Calculated properties

crystal, space group, system, functional, remark, result
Ni2Si, Pnma, "Cl trapped at a vacancy of Ni, energetically most favorable Ni site, Cl adjacent to 8 Ni, one Si atom leaving its site to form the antisite Si_Ni", PBEsol on rescaled r2SCAN geometries, "not checked against measurements; the small cell strains the interstitial, raising its energy; includes the vacancy's move to another kind of site", "vacancy trapping energy of interstitial chlorine neglecting zero-point energy (positive when trapping is favorable) 2.30 eV; Cl–vacancy binding energy (relative to interstitial Cl, positive for attraction, with r2SCAN ZPE correction) 2.31 eV"
V, Im-3m, "Cl trapped at a vacancy, Cl coordinated by 10 V", r²SCAN, "not checked against measurements; run without spin, though r2SCAN would give the crystal moments", vacancy trapping energy of interstitial chlorine neglecting zero-point energy (positive when trapping is favorable) 2.38 eV; interstitial Cl–vacancy binding energy including zero-point energy (positive = attractive) 2.42 eV
TiAl, P4/mmm, "Cl trapped at a vacancy of Ti, Cl coordinated by 4 Ti and 4 Al, one Al displaced from its lattice site onto the Ti sublattice", RPBE on rescaled r2SCAN geometries, "not checked against measurements; run without spin, though r2SCAN would give the crystal moments", "vacancy trapping energy of interstitial chlorine neglecting zero-point energy (positive when trapping is favorable) 2.43 eV; Cl–vacancy binding energy (relative to interstitial Cl, positive for attraction, with r2SCAN ZPE correction) 2.46 eV"
Nb4N3, I4/mmm, "Cl trapped at a vacancy of Nb, the lowest of the inequivalent Nb sites, Cl next to 5 Nb and 8 N", PBEsol on rescaled r2SCAN geometries, not checked against measurements, "vacancy trapping energy of interstitial chlorine neglecting zero-point energy (positive when trapping is favorable) 2.67 eV; Cl–vacancy binding energy (relative to interstitial Cl, positive for attraction, with r2SCAN ZPE correction) 2.68 eV"
RuO2, P42/mnm, "Cl trapped at a vacancy of O, 3 Ru and 5 O around the chlorine atom", PBEsol on rescaled r2SCAN geometries, "not checked against measurements; run without spin, though r2SCAN would give the crystal moments", "vacancy trapping energy of interstitial chlorine neglecting zero-point energy (positive when trapping is favorable) 6.16 eV; Cl–vacancy binding energy (relative to interstitial Cl, positive for attraction, with r2SCAN ZPE correction) 6.16 eV"